Sc/GaSe monolayer with one upper-face Se monovacancy (one Sc atom, no substrate) was studied in r2SCAN+rVV10 (remark: this method missed its lab check; a lower state that displaces an atom of the sheet isn't counted), where its binding energy at the most stable site, relative to the free atom (positive = bound) equals 3.96 eV, its energy relative to bulk Sc at its deepest site equals 0.23 eV and its energy at the most stable site relative to an adatom on the pristine sheet equals -1.48 eV.

Within r2SCAN+rVV10//rev-vdW-DF2, the surface reaction CH₃CH(CH₃)OH* → CH₃CH(CH₃)O* + H* on the (0001) face of ruthenium at an initial methylcyclopentadienyl (MeCp) coverage of 1.9 nm⁻² (1.59 nm² cell) (remark: the same calculation in rev-vdW-DF2 missed its lab check on clean surfaces' barriers; the clean surface's cell may differ in width) is found to have a difference in gas-referenced transition-state energy between the covered and clean surfaces (covered − clean) of 0.03 eV.

An O atom (bonded to 3 Ga; 2.71 Å from the defect) (the higher in coupling of 2 such) at interstitial H (charge -1; as H on metal; nearest metals Ga at 1.6 Å, Ga at 2.3 Å, Ga at 3.0 Å, Ga at 3.1 Å and Ga at 3.2 Å) in am-Ga₂O₃ was studied in LAK on r2SCAN geometries (remark: such values missed their lab check; a learned potential made the glass; usually not the lowest form at this charge), where its ¹⁷O C_Q equals 6.33 MHz.

Within r2SCAN on HSE06 geometries, C on O's site next to Mg on Hf's site in monoclinic HfO2 [P21/c] (charge +1, spin 1/2, on the O site with 3 Hf at a mean 2.08 Å, about C1 symmetry, nucleus: O with 3 Hf at 2.08 to 2.23 Å and 1 Mg at 2.10 Å, 3.12 Å from the atom with the most spin) (remark: in a test radical the isotropic part was over 25% off the all-electron value) is found to have an a_iso(¹⁷O) of -15.0 MHz and an anisotropic part b of the ¹⁷O hyperfine interaction (A∥ = a_iso + 2b) of -3.50 MHz.

Within BEEF-vdW on rev-vdW-DF2 geometries, an ordered monolayer of the sulfonic acid C12H26O3S (R-SO3H → RSO3* + H*, R = dodecyl, H* on a surface anion) on clean (100) facet of MgO (3.25 molecules per nm², 2 per cell) (remark: not checked against measurements) is found to have a grafting energy per molecule from the vapour onto the ungrafted surface (favourable when negative) of -2.55 eV.

Within LDA, antipolar orthorhombic Pbca Hf₀.₇₅Zr₀.₂₅O₂ with a calcium cation fraction of 6.25% and a compensating oxygen-vacancy concentration of 3.12% of O sites (stress-free, one quasi-random Hf23Zr7Ca2O62 cell) (remark: not checked against measurements) is found to have a relative energy with respect to the ferroelectric Pca2_1 phase of -20.9 meV per formula unit.

A N-on-O substitution adjacent to a Sn-on-In substitution in IGZO [No. 10] (with its cations ordered, on the In site with 6 O neighbours at a mean 2.19 Å and the O site with 1 Ga + 3 In neighbours at a mean 2.15 Å, net spin 1 μB at charge +3 and 2 μB at charge +2, in a metastable form at charge +2) was studied in HSE06 (remark: it has rearranged away from the named sites; one charge is never the lowest (negative U); the pair isn't bound at some charges; from an extrapolated curve; such values missed their lab check), where its ΔE_rel at q = +2, initial geometry q = +3 equals 0.96 eV.

the elementary step CF₃C(O)CHC(CF)O* → CF₂C(O)CHC(CF)O* + F* on the Al/Cu-terminated η2-CuAl(001) surface, with cell axes ordered b < c < a was studied in harmonic transition-state theory on optB88-vdW//rev-vdW-DF2 (remark: the same calculation in rev-vdW-DF2 missed its lab check on barriers), where its log10 of the rate constant of the forward reaction in s⁻¹ at 200 °C equals 10.4, its log10 of the rate constant of the forward reaction in s⁻¹ at 300 °C equals 10.7, its log10 of the rate constant of the forward reaction in s⁻¹ at 400 °C equals 11.0 and its log10 of the reverse rate constant in s⁻¹ at 300 °C, per site at unit coverages equals -4.5.

N on C's site next to Ti on Si's site in 4H-SiC [P63mc] (4H polytype, charge 0, spin 1/2, on the hexagonal site of C and the quasi-cubic site of Si, about Cs symmetry, nucleus: Si with 1 N at 1.83 Å and 3 C at 1.86 to 1.89 Å, 3.0 Å from the atom with the most spin) was studied in r2SCAN on HSE06 geometries, where its net spin within the atom's Voronoi cell equals 0.010 electrons.

Within LAK with a full core hole on r2SCAN geometries, an O atom (neighbours In at 2.03 Å (which has 5 O), In at 2.11 Å (5 O), In at 2.19 Å (4 O); 2.59 Å from the defect) at an O vacancy (charge +2; the missing O was bonded to 3 In; nearest metals In at 2.3 Å, In at 2.5 Å, In at 2.8 Å, In at 3.0 Å and In at 3.1 Å) in amorphous phase of In-Ga-Zn-O with 4:1:1 cation stoichiometry (1 eV broadening, energy scale calibrated to ZnO's measured peak) (remark: such values missed their lab check; a learned potential made the glass) is found to have an O K-edge onset energy (σ = 0.25 Mb) of 530.79 eV, a center of mass of the O K-edge XAS spectrum between 528 and 548 eV of 538.17 eV, an O K-edge XAS peak position (1st of 3 peaks) of 532.4 eV, an O K-edge XAS peak position (peak 2 of 3) of 536.1 eV and an O K-edge absorption peak energy (3rd of 3 peaks) of 544.9 eV.

RuCp2 adsorbed on hydroxylated monoclinic ZrO2(001), with 7.5 bridging OH per nm² (coverage 0.93 per nm², intact) was studied in HSE06-D3//r2SCAN+rVV10 (remark: not checked against measurements), where its E_ads (negative for stable adsorption) equals -0.87 eV.

Within r2SCAN+rVV10, antipolar orthorhombic Hf₀.₅Zr₀.₅O₂ (space group Pbca) with substitutional strontium at 3.12% of cation sites, charge-compensating vacancies at 1.56% of O sites and uncompensated vacancies at another 1.56% of O sites (stress-free, one quasi-random Zr16Hf15SrO62 cell) (remark: not checked against measurements) is found to have a shortest pseudocubic lattice parameter of 5.019 Å, a second-longest pseudocubic lattice parameter of 5.092 Å and a max(apc, bpc, cpc) of 5.254 Å.

Within rev-vdW-DF2, an ordered monolayer of the thiol C11H24OS (R-SH → RS* + H*, R = 11-hydroxyundecyl, H* on a surface anion) on pristine (110) surface of rutile TiO₂ (5.23 molecules per nm², 2 per cell) (remark: this kind of calculation missed its lab check; sensitive to the slab's thickness; not every molecule is bonded to the surface; protons moved, so the layer isn't quite the equation's product) is found to have a monolayer height, measured from the uncoated surface's highest atom to the molecules' highest atom with H omitted of 15.3 Å.

A Zn atom (bonded to 4 O; 4.00 Å from the defect) at an O vacancy (charge 0; the missing O was bonded to 2 In, 1 Ga and 1 Zn; nearest metals In at 1.7 Å, Ga at 1.8 Å, In at 2.7 Å, Zn at 2.7 Å and Ga at 3.6 Å) in amorphous In-Ga-Zn oxide (In:Ga:Zn = 3:1:2) was studied in r2SCAN (remark: such values missed their lab check; a learned potential made the glass), where its C_Q(⁶⁷Zn) equals -13.7 MHz and its electric field gradient asymmetry parameter equals 0.69.

Within DD-PBE0 on HSE06 geometries, a Sc-on-Al substitution adjacent to a N interstitial in aluminum nitride (charge +1, spin 1, about Cs symmetry, nucleus: Sc with 6 N at 2.02 to 2.55 Å, part of the defect, 2.14 Å from the atom with the most spin) (remark: transition-metal guests' couplings missed their lab check) is found to have an isotropic component of the ⁴⁵Sc hyperfine interaction of -1.14 MHz and a (A∥ − a_iso)/2 for the ⁴⁵Sc nucleus of 2.89 MHz.

Within r2SCAN+rVV10, an O atom (in C4H10O3P; bonded to P, and to Mo of the surface; accepting an H bond from O) of reacted BuPO3H2 (split into C4H10O3P (on Mo) and H (on O)) on Mo(110) slab with a p(2×1) array of O adatoms in threefold-coordinated hollows (½ monolayer) (coverage 0.55 per nm²) (remark: other products may be lower) is found to have a r(O-P) of 1.53 Å, an O(adsorbate)-Mo(surface) bond distance of 2.16 Å, a H···A distance as acceptor A in O–H···A of 1.88 Å and a z − z(top heavy atom of the adsorbate-free surface) of 0.9 Å.

Within ωB97M-V/SMD//B3LYP-D4, the first transition state in the aqueous oxidation of the Ge-Si bond of GeH(OH)2-SiH3 (a cluster model of SiGe) by H2O2 with F⁻ (3 further explicit waters, etchant at 1 mol/L, its parts already together, multistep oxidation; at this point: Si-F forms) is found to have a Wiberg bond order (WBO) of the germanium–silicon bond to the leaving group of 0.95, an IAO charge on the central Ge atom of 0.98 e and an IAO charge on the leaving Si of 0.46 e.

Within HSE06 on r2SCAN geometries, a Zn atom (neighbours O at 1.92, 2.00 and 2.01 Å; H at 1.56 Å; nearest metal In at 2.89 Å; 1.56 Å from the defect) at interstitial H (charge -1; as H on metal; nearest metals Zn at 1.6 Å, In at 2.0 Å, Zn at 2.4 Å, Zn at 2.6 Å and Zn at 3.2 Å) in amorphous phase of In-Ga-Zn-O with 5:1:6 cation stoichiometry (remark: such values missed their lab check; a learned potential made the glass; usually not the lowest form at this charge; includes a lasting rearrangement of the glass) is found to have a C_Q(⁶⁷Zn) of -24.5 MHz and an electric field gradient asymmetry parameter of 0.47.

Re impurity at the Σ9 (114)[11̄0] symmetric tilt grain boundary in body-centered cubic W (substituting on the most open W site, one solute atom per 0.85 nm²) was studied in r2SCAN (remark: this method missed its lab check), where its impurity segregation energy with respect to the substitutional position in bulk W (negative = attractive) equals 0.06 eV.

Ga on the As sublattice near the interface of an In₀.₅Ga₀.₅As film pseudomorphic to InP(001) (6.7 Å into the In0.5Ga0.5As from interface 1, at a site bonded to 2 Ga + 2 In) was studied in HSE06 (remark: one site in one model; this method missed its lab check), where its (0/-1) charge transition level above the VBM of In₀.₅Ga₀.₅As equals 0.45 eV, its (0/-1) charge transition level below the CBM of In₀.₅Ga₀.₅As equals 0.06 eV, its (0/-1) charge transition level above the VBM of InP equals 0.92 eV and its (0/-1) charge transition level below the CBM of InP equals 0.40 eV.

an O vacancy in the interfacial region of orthorhombic HfO₂(100) on amorphous SiO₂ (4.4 Å into the amorphous SiO2 from interface 1, at a site bonded to 2 Si, Fermi level at the VBM of orthorhombic HfO2, against O2 molecules) was studied in HSE06 (remark: one site in one model; not checked against measurements), where its defect formation energy in charge state +1 equals 1.73 eV and its defect formation energy in charge state 0 equals 5.91 eV.

Within rev-vdW-DF2, the band of the rock of GeH3 bonded to Si (mixed with the rock of GeH3 bonded to Ge; motion of the slab's own bonds; 2 modes per cell) at the reacting site after the step Ge2H6(g) → GeH3* + GeH3* (at the two atoms of one dimer (bare Si and bare Ge)) on otherwise hydrogen-saturated 2×1 silicon (001) surface (2.4 nm² cell) (remark: not checked against measurements; the product may have lower forms) is found to have an IIR per cell (E ⊥ surface) of 0.8 km/mol.

A Ti-on-Si substitution in sinoite (disilicon dinitride oxide) (net spin 1 μB at charge -1 and 2 μB at charge -2) was studied in HISS (remark: one charge is never the lowest (negative U); such values missed their lab check), where its ΔE_rel at q = -1, initial geometry q = -2 equals 1.00 eV, its dimensionless Huang–Rhys coupling constant S for the defect relaxing in charge state -1 from its charge -2 geometry equals 17, its accepting-mode phonon energy ħΩ for charge state -1, along the -1/-2 configuration coordinate equals 48 meV, its ΔE_rel at q = -2, initial geometry q = -1 equals 0.93 eV, its dimensionless Huang–Rhys coupling constant S for the defect relaxing in charge state -2 from its charge -1 geometry equals 17 and its accepting-mode phonon energy ħΩ for charge state -2, along the -1/-2 configuration coordinate equals 44 meV.

An O atom (bonded to 2 In and 1 Ga; 3.67 Å from the defect) at interstitial H (charge -1; as a hydroxyl; nearest metals Zn at 2.4 Å, In at 2.6 Å, In at 2.7 Å, Ga at 2.9 Å and Zn at 2.9 Å) in amorphous In-Ga-Zn oxide (In:Ga:Zn = 1:1:2) was studied in HSE06 on r2SCAN geometries (remark: such values missed their lab check; a learned potential made the glass; it may ionize in a larger cell; metals trap two of the electrons, and in HSE06 such forms are almost never as stable as charge +1; includes a lasting rearrangement of the glass), where its ¹⁷O C_Q equals 3.85 MHz.